single Ru adatom on Cu(111) with Mn in a quarter of its top layer | transition-state theory on r²SCAN+rVV10 with PBEsol's prefactor (remark: not checked against measurements; functionals disagree on its spin; the added element's arrangement is assumed; the prefactor is assumed, and may be tenfold off) | adatom-surface atom exchange rate per path at 25 °C 0.32 s⁻¹ | adatom-surface atom exchange rate per path at 100 °C 120 s⁻¹ | adatom-surface atom exchange rate per path at 250 °C 99000 s⁻¹ | adatom-surface atom exchange rate per path at 400 °C 4.1e+06 s⁻¹
single Ir adatom on Ir(111) with a 3:1 Ir:In mixed surface layer | transition-state theory on RPBE with r²SCAN+rVV10's prefactor (remark: not checked against measurements; the added element's arrangement is assumed; the prefactor is assumed, and may be tenfold off) | adatom-surface atom exchange rate per path at 25 °C 1.9e-06 s⁻¹ | adatom-surface atom exchange rate per path at 100 °C 0.0073 s⁻¹ | adatom-surface atom exchange rate per path at 250 °C 87 s⁻¹ | adatom-surface atom exchange rate per path at 400 °C 16000 s⁻¹